Calculated properties

Neutral C in an interstitial position (C(i)) in Pd6Sn2P (No. 157) (27-site supercell) was studied in r²SCAN, where its maximum host-atom displacement equals 0.816 angstrom.
A two-dimensional crystal of IrPS3Se (No. 12) (1-layer) was studied in HSE06+D3, where its calculated Eg^dir equals 2.673 eV.
Within r²SCAN, neutral B in an interstitial position (B(i)) in HfTiN2 (No. 160) (28-site supercell) is found to have a density of states within about 0.4 eV of the Fermi energy of 0.369 states/eV per atom.
Within GGA-PBEsol, substitutional Se on the Te site (SeTe) (site 2 of 6) in a sheet of Bi5SbS3Te6 (1 out of 12) (remark: doubtful) is found to have an ionization energy of 5.2 eV.
Within r²SCAN, a neutral Zn-site vacancy (VZn) in YPdZnGe2 (No. 119) (25-atom simulation cell, with respect to the elemental phases) is found to have an E_form of 0.3 eV.
A neutral La-site vacancy (VLa) (site 2 of 4) in H-type lanthanum disilicate (44-atom simulation cell, with respect to the elemental phases) was studied in N12, where its E_form equals 14.0 eV.
Within HSE, the (100) surface plane of Ti3GaC (No. 127) (thickness t = 11.6 Å) is found to have an electron work function of 2.6 eV.
Ru4IrNi2 (No. 156) was studied in LDA (VWN), where its density of states within about 0.4 eV of the Fermi energy equals 1.156 states/eV per atom.
Within GGA-PBEsol, substitutional Cl on the S site (ClS) (site 2 of 2) in Y4AgSeS2 (No. 10) (1 out of 8) is found to have a substitution energy E_sub of 1.7 eV.
A neutral Sc-site vacancy (VSc) (10-fold site) in Sc4Ir2In (No. 166) (49-atom simulation cell, with respect to the elemental phases) was studied in MACE-MPA-0 (machine-learned potential), where its E_form equals 1.4 eV.
Within TM, BaSrNb4O12 (P2/m) (remark: doubtful: it includes the strain energy of another functional's geometry) is found to have an E_mix (ref. BaNb2O6 and SrNb2O6, both Pbam) of 2.940 meV per atom.
A neutral Al-on-Zn antisite defect (AlZn) (12-fold site) in Au2Zn2Al (No. 13) (30-atom simulation cell, with respect to the elemental phases) was studied in PBEsol+D3(BJ) (remark: doubtful: it includes the strain energy of another functional's geometry), where its E_form equals -0.5 eV.
Within HSE, K2PbSeTe (No. 11) is found to have a calculated largest spacing between adjacent energy levels near the Fermi level of 1.653 eV and a calculated HOMO-LUMO energy gap ΔEHL of 1.653 eV.
Substitutional Fe on the Pt site (FePt) in L12 TiPt3 (1 out of 24) was studied in r²SCAN (remark: doubtful), where its total magnetization of the cell equals 1.116 μ_B.
Substitutional As on the Si site (AsSi) in SiCl2 (silicon dichloride) (No. 62) (1 out of 8) was studied in LDA (remark: doubtful), where its total magnetization of the cell equals 0.141 μ_B and its largest single-site spin moment (m_max) equals 0.014 μ_B.
Within GGA-PBEsol, K5Rb3Th2Se8 (P1) is found to have a cell volume per atom of 37 Å³ per atom.
Within HSE, the (010) surface plane of Y2ScGaN4 (No. 12) (thickness t = 8.1 Å) is found to have a calculated Eg^dir of 1.956 eV.
The (001) surface plane of CdAs2 (cadmium diarsenide) (No. 14) (thickness t = 12.3 Å) was studied in GGA-PBEsol, where its ionization energy equals 5.0 eV.
FeCo6Ga5 (No. 65) was studied in GGA-PBEsol (remark: without LO-TO splitting), where its highest phonon wavenumber at q = 0 (without LO–TO splitting) equals 284 cm^-1.
Within r2SCAN+SOC, the (110) surface plane of Y2CuGa (No. 123) (thickness t = 12.1 Å) is found to have a density of states within about 0.2 eV of the Fermi energy of 0.693 states/eV per atom.
Within HSE06+D3(BJ), substitutional Cr on the Mo site (CrMo) in W2MoS4Se2 (No. 187) (1 out of 4) is found to have a calculated largest spacing between adjacent energy levels near the Fermi level of 1.475 eV and a calculated HOMO-LUMO energy gap ΔEHL of 1.475 eV.
Y substituting for Zr (11-fold site) in Zr4Sn (Imma) (6.25% Y) was studied in r²SCAN, where its density of states within about 0.4 eV of the Fermi energy equals 1.058 states/eV per atom.
The (110) surface plane of Mg2Sc2Cu (No. 139) (thickness t = 9.2 Å) was studied in r²SCAN, where its E_surf equals 1.1 J/m².
A neutral Mo-on-Te antisite defect (MoTe) (site 1 of 3) in Mo4SSe4Te3 (No. 8) (24-site supercell) was studied in r2SCAN+rVV10, where its total magnetization of the cell equals 2 μ_B and its largest single-site spin moment (m_max) equals 1.402 μ_B.
A (10-10) slab of RhPdAs (thickness: approx. 11 Å, indexing: ordered cell, substitution: Ni for outermost Pd) was studied in r²SCAN, where its density of states within about 0.2 eV of the Fermi energy equals 0.385 states/eV per atom.
Within GGA-PBEsol, the (100) surface plane of Np2Pt2In (No. 127) (thickness t = 3.8 Å) is found to have a magnetization M of 1.7 μB/atom.
Within TPSS, ZrNbGe2Sb2 (No. 99) is found to have a density of states within about 0.4 eV of the Fermi energy of 0.314 states/eV per atom.
Within LDA, substitutional Ti on the Bi site (TiBi) in Bi2Ge3O9 (No. 176) (1 out of 4) is found to have a total magnetization of the cell of 1 μ_B and a largest single-site spin moment (m_max) of 0.687 μ_B.
Within rMS-RPBEl, the neutral O self-interstitial (O(i)) in Ac2O3 (actinium oxide) (No. 164) (30-atom host supercell, Ac-rich regime) (remark: doubtful: it includes the strain energy of another functional's geometry) is found to have an E_form of 5.7 eV.
A neutral O vacancy (next to 2 Pd) in Ra2PdO3 (Immm) (30-atom cell) was studied in r²SCAN, where its average outward relaxation of the first-neighbor shell around the defect equals -0.146 angstrom and its maximum host-atom displacement equals 0.146 angstrom.
NbN (niobium nitride) (No. 109) was studied in HSE, where its calculated Eg^dir equals 1.195 eV.
Within GGA-PBEsol, the (11-20) surface plane of TaW3N4 (No. 187) (thickness t = 5.7 Å) is found to have an E_surf of 2.3 J/m².